DFT results

Calculations on silver at an interstitial site in 4H-silicon carbide (P6₃mc) (net spin 0 μB at charge +1 and 1 μB at charge 0) with DD-r2SCAN + one-dimensional multiphonon theory with HSE06 coupling (remark: one charge is never the lowest (negative U); one vibration describes it poorly; from an extrapolated curve; other routes probably dominate; such values missed their lab check badly, and real capture can be far faster) yield a direct multiphonon capture cross-section at 300 K (electron capture at charge +1) of 2.2e-15 cm².

Calculations on a silicon interstitial in β-silicon nitride (net spin 1 μB at charge -3 and 0 μB at charge -4, in a metastable form at charge -3) with HSE06 + one-dimensional multiphonon theory (remark: an unsure charge correction; the repulsion is overstated; such values missed their lab check badly, and real capture can be far faster) yield a direct multiphonon capture cross-section at 300 K (electron capture at charge -3) of 8.3e-23 cm², a direct multiphonon capture cross-section at 450 K (electron capture at charge -3) of 7.1e-22 cm², a direct multiphonon capture coefficient at 300 K (electron capture at charge -3) of 1.1e-15 cm³/s and an activation energy of the capture cross-section near 300 K (electron capture at charge -3) of 0.15 eV.

Calculations on a vacancy of O next to interstitial H in β-Ga2O3 (C2/m) (on the O site with 3 Ga neighbours at a mean 1.91 Å, net spin 1 μB at charge +2 and 0 μB at charge +1, in a metastable form at charge +1) with r2SCAN + one-dimensional multiphonon theory with HSE06 coupling (remark: one charge is never the lowest (negative U); the pair isn't bound at some charges; near or past the s-wave limit, so it only shows fast capture; such values missed their lab check badly, and real capture can be far faster) yield a direct multiphonon capture cross-section at 300 K (electron capture at charge +2) of 2.5e-13 cm².

Calculations on oxygen-site nitrogen in monoclinic hafnia (on the O site with 3 Hf neighbours at a mean 2.08 Å, net spin 1 μB at charge +2 and 0 μB at charge +1, in a metastable form at charge +1) with HSE06 + one-dimensional multiphonon theory (remark: it has rearranged away from the named sites; one charge is never the lowest (negative U); the host also self-traps holes; from an extrapolated curve; other routes probably dominate; depends on where the coupling is taken; such values missed their lab check badly, and real capture can be far faster) yield a direct multiphonon capture cross-section at 300 K (hole capture at charge +1) of 6.9e-19 cm², a direct multiphonon capture cross-section at 150 K (hole capture at charge +1) of 8.4e-20 cm², a direct multiphonon capture cross-section at 450 K (hole capture at charge +1) of 1.7e-18 cm², a direct multiphonon capture coefficient at 300 K (hole capture at charge +1) of 4.6e-12 cm³/s and an activation energy of the capture cross-section near 300 K (hole capture at charge +1) of 0.07 eV.